[mBEEF] MnNb in Pm3̄m: density of states within about 0.2 eV of the Fermi level = 0.325 states/eV per atom, mean Fermi velocity = 7.268 10⁵ m/s
[DFT (r2SCAN)] CuAl2-type Ta₂Ni: density of states within about 0.2 eV of the Fermi level = 0.882 states/eV per atom, shear modulus (Hill average) = 94.99 GPa, Young's modulus (Hill average) = 250.5 GPa, elastic constant C11 = 352.6 GPa, elastic constant C12 = 198.5 GPa, elastic constant C13 = 141.2 GPa
[rev-vdW-DF2] Sr₃ZnGe₃Si₂ in P6̄2m: density of states within about 0.2 eV of the Fermi level = 0.328 states/eV per atom
[DFT (r2SCAN)] MgNi₂In in P4/mmm: density of states within about 0.2 eV of the Fermi level = 0.591 states/eV per atom, mean Fermi velocity = 4.933 10⁵ m/s, Drude plasma energy (mean over directions) = 6.098 eV, Drude plasma energy (in the basal plane) = 5.875 eV, Drude plasma energy (along c) = 6.522 eV, resistivity times mean free path, ρλ (mean over directions) = 8.160 10⁻¹⁶ Ω m²